Simulation summary

When Os3Ti2Si (space group Immm) is calculated with r2SCAN, the net magnetic moment is 0.00 μB per atom.